Calculated properties

| Crystal | Space group | Case | Method | Result |
|---|---|---|---|---|
| YMg8Cu4 | I4/mmm | - | RPBE | RPBE adsorption energy of H -0.535 eV; E_ads of CO (RPBE) -1.39 eV; E_ads(H) − E_ads(CO) (RPBE) 0.86 eV |
| trigonal PdAuSb2 | P-3m1, trigonal | - | r²SCAN | calculated bandgap 0.00 eV |
| pseudobrookite Fe2TiO5(011) | - | on: anion, u: Fe 0 | r²SCAN+U with 0 eV on Fe | anion-site hydrogen adsorption energy ΔE_ads -0.58 eV |
| rhombohedral Sr3MoO6 | R-3, rhombohedral | Ta-on-Mo substitution | the study of a defect in DD-RSH-CAM (with r²SCAN's lattice and size correction) | depth of the defect donor level below the conduction band edge (DD-RSH-CAM functional) 3.48 eV; defect acceptor level above the VBM (DD-RSH-CAM) 2.23 eV; depth of the deepest CTL from the closest band edge (DD-RSH-CAM functional) 2.23 eV |